Computed values

BaSnN2 [R-3m] by HSE06 → computed smallest direct gap 1.94 eV, computed energy gap including spin-orbit interaction 1.79 eV
NaIrSi2 [Cmcm] by r²SCAN → net spin moment 0.00 Bohr magnetons per atom
Pd13 Tl2 [Fmmm] by r²SCAN (remark: the magnetic order is undecided) → net spin moment 0.14 Bohr magnetons per atom
Ge3 Sb5 Ti4 [P-42m], (201)-oriented surface by r²SCAN → surface energy per unit area 1.00 J/m²